Computed values

crystal, system, method, remark, result
RuCl₂* → RuCl* + Cl* on Ru(0001), -, rev-vdW-DF2, this method puts whole depositions too far uphill, Δ_rE for separately adsorbed species -0.32 eV
amorphous InGaZnO_x (In/Ga/Zn molar ratio 2/1/2), "O atom (bonded to 1 In and 2 Zn; 3.38 Å from the defect) at an O vacancy (charge +2; the missing O was bonded to 1 In and 3 Zn; nearest metals Zn at 1.8 Å, Zn at 2.7 Å, In at 3.1 Å, Zn at 3.5 Å and Ga at 3.6 Å)", r2SCAN, such values missed their lab check; a learned potential made the glass; includes a lasting rearrangement of the glass, ¹⁷O quadrupole coupling C_Q (eQV_zz/h) 3.71 MHz; η_Q 0.88
intermediate in the aqueous cleavage of the Si-N bond of Si(NH2)2(OH)-NH2 (a cluster model of silicon nitride) by water, "3 further explicit waters, in pure water, associative path; at this point: adduct", B3LYP-D4/C-PCM, -, Si–N(leaving group) distance 2.037 angstrom
removal of one hydrogen atom from an isolated B(O)H molecule to leave BO, -, CCSD(T)//ωB97X-D3(BJ), not checked against measurements, bond dissociation energy at 0 K 4.74 eV